Computed values

## Ti2ZnSn in P4/mmm, Pb substituting for Sn, 1 in 8
DFT (r2SCAN) results
density of states within about 0.4 eV of the Fermi level: 0.710 states/eV per atom

## Pt3NiCuAl7 in #38
DFT (r2SCAN) results
density of states within about 0.4 eV of the Fermi level: 0.349 states/eV per atom

## Lu2Te3 (11-20) in #148, thickness t = 14.6 Å
DFT (r2SCAN) results
theoretical smallest direct gap: 1.378 eV

## IrAlO4 (100) in #65, thickness t = 9.3 Å
hybrid DFT (HSE06) results
work function: 7.72 eV

## VWSi4 in P4/mmm, (101) surface, 8.8 Å film
DFT (r2SCAN) results
mean distance to the nearest neighbour: 2.516 Å
distance between the film's outermost nuclei: 7.598 Å
shortest distance between two atoms: 2.472 Å

## Sc3CAs in #63, Sc-site La (LaSc) (14-fold site), 8.33% La-doped
optPBE-vdW results
density of states within about 0.4 eV of the Fermi level: 0.808 states/eV per atom

## LaFe (11-20) in #166, thickness t = 3.9 Å
hybrid DFT (HSE06) results
theoretical band gap: 0.00 eV

## LaZnAsN (11-20) in #160, thickness t = 5.9 Å
AM05 results
work function: 3.63 eV